According to r2SCAN+rVV10, SiMe3(NHSiMe3) adsorbed on amorphous Al2O3 with 7.2 F per nm² (coverage 0.45 per nm², intact) (remark: one small patch, and a learned potential made the glass; the surface is metastable, as it has a lower form; a bond of the surface opens) has a surface deformation energy of 1.32 eV, a deformation energy of the adsorbate of 0.66 eV, an interaction energy of adsorbate and substrate frozen in their adsorbed geometries of -3.70 eV and an E_ads,nl (nonlocal dispersion part of the adsorption energy) of -0.56 eV.
According to HSE06, an Al-on-Si substitution in α-quartz SiO₂ (P3₂21, no. 154) (charge +1, spin 1, about C2 symmetry, nucleus: O with 1 Si at 1.69 Å and 1 Al at 1.80 Å, with the most spin, mean of 2 alike) (remark: HSE06, which gave the structure, may spread the hole too far) has an oxygen-17 hyperfine interaction tensor eigenvalue closest to zero of 34.1 MHz, a ¹⁷O HFC principal value Aii (second largest in magnitude) of 34.6 MHz, a largest-magnitude principal value of the ¹⁷O hyperfine tensor of -135 MHz and a core-polarization contribution to the ¹⁷O isotropic hyperfine coupling constant of 47.3 MHz.
According to HSE06, a dangling bond of N3≡Si• type near the Si₃N₄ interface with both polar faces of GaN (5.1 Å into the amorphous Si3N4 from interface 2, the N face, (000-1), of GaN against Si3N4, total charge 0, reaction: Si• + HF → Si-F + H) (remark: one path at one site in one model; the start was held apart, and is no minimum; the path dips below its start; not checked against measurements) has an energy of the reaction-path starting point relative to the neutral dangling bond and HF at infinite separation of -0.11 eV.
According to PBE0-D3(BJ)//ωB97X-D3(BJ), gaseous WBr6 (name: tungsten hexabromide) (remark: not checked against measurements) has an ionisation energy (vertical) of 9.59 eV, an ionization energy (adiabatic, cation rearranged) of 8.83 eV, an EA_v of 3.95 eV, an AEA of 4.12 eV and a vertical detachment energy (VDE) of the anion of 4.15 eV.
According to HSE06 at r2SCAN's lattice, As on a lattice site paired with N on a lattice site in diamond cubic Si (Fd3̄m, no. 227) (charge 0, C3v symmetry, local vibrational mode: the only one, 2-fold degenerate) has a harmonic wavenumber for a supercell of 64 lattice sites with single-k-point sampling of 706 cm^-1.
At the r2SCAN+rVV10//rev-vdW-DF2 level, adsorbed layer of Zn atoms on Ir(111) (1.03 nm² cell) (remark: not checked against measurements; lies above a mixture of thinner and denser layers in rev-vdW-DF2) shows an average adsorption energy per adsorbate at a coverage of 3.9 nm⁻² (negative if bound) of -2.34 eV, an average adsorption energy per adsorbate at a coverage of 5.8 nm⁻² (negative if bound) of -2.41 eV, an average adsorption energy per adsorbate at a coverage of 7.8 nm⁻² (negative if bound) of -2.43 eV, an average adsorption energy per adsorbate at a coverage of 9.7 nm⁻² (negative if bound) of -2.48 eV, an average adsorption energy per adsorbate at a coverage of 11.6 nm⁻² (negative if bound) of -2.49 eV and an average adsorption energy per adsorbate at a coverage of 13.6 nm⁻² (negative if bound) of -2.53 eV.
According to r2SCAN-D4/SMD//B3LYP-D4, the Si-Si bond-breaking attack of OH⁻(aq) on the SiH(SiH₃)₂-SiH₃ cluster model of silicon (3 further explicit waters, etchant at 1 mol/L, associative path) (remark: this method missed its lab check) has a Gibbs energy ΔG of the post-reactive complex relative to the reactants at infinite separation (25 °C) of -53.3 kJ mol⁻¹.
According to r2SCAN ΔSCF on r2SCAN+rVV10 geometries, an N atom (bonded to 2 C and Hf, and to Zn of the surface) of intact adsorbed HfCp(NMe2)3 on bare amorphous InGaZnO4 (coverage 0.86 per nm²) (remark: its lab check passed, but had no case like this; one small patch, and a learned potential made the glass) has a BE(N 1s) relative to E_vac of the surface prior to adsorption (single-line experimental calibration) of 404.28 eV.